Calculated properties

monoclinic Ca₂(O₂)Br₂ (C2/m, No. 12) was studied in DFT-HSE06, where its calculated Eg (monolayer) equals 4.56 eV.
triclinic Bi₄(P₂Se₆)₃(1̄ 1 1) surface (P1̄, No. 2) (6 Se termination above Se) was studied in r2SCAN+rVV10, where its energy of filled surface states above the top of the valence band equals 0.17 eV and its direction-averaged surface stress (tensile positive) equals 0.1 N/m.
Si replacing Ti (SiTi) in TiO₂-II (in the growth regime where the defect forms most readily) was studied in r2SCAN with HSE06 band edges, where its defect formation energy E^f for a mid-gap Fermi level equals 1.04 eV.
Within DFT-r2SCAN, a neutral Ca vacancy in CaCuSeF (P4/nmm) (Ca-rich) is found to have a defect formation energy (no ionic relaxation) of 5.88 eV and a change in total magnetic moment of 0.0 Bohr magnetons.
Within r2SCAN with HSE06 band edges, Al replacing Ge (AlGe) in trigonal SrGeTeO₆ (P312, No. 149) (remark: further charges may be stable) is found to have a no. of unpaired e⁻ (charge 0) of 1 and a no. of unpaired e⁻ (charge -1) of 0.00.
Within DFT-r2SCAN, a random alloy of Cu2CdSiSe0.417S3.583 (Pmn21) is found to have an E_form of -0.62 eV/atom.
Ca replacing Y complexed with Ca replacing Y (CaY–CaY) in cubic Y₂O₃ was studied in PBE0, where its complex binding energy (energy cost of separating the pair) for (Ca_Y-Ca_Y)⁰ from Ca_Y⁰ + Ca_Y⁰ equals 0.68 eV and its complex binding energy (energy cost of separating the pair) for (Ca_Y-Ca_Y)²⁻ from Ca_Y⁻ + Ca_Y⁻ equals -0.37 eV.
A C interstitial (Cᵢ) in rhombohedral Al₄C₃ (R3̄m, No. 166) was studied in r2SCAN with HSE06 band edges, where its (4+/2+) level relative to the valence band maximum equals 0.08 eV, its (4+/2+) level's depth below the conduction band minimum equals 2.08 eV, its (2+/+) level relative to the valence band maximum equals 0.34 eV, its (2+/+) level's depth below the conduction band minimum equals 1.82 eV, its (+/0) level relative to the valence band maximum equals 0.92 eV and its (+/0) level's depth below the conduction band minimum equals 1.24 eV.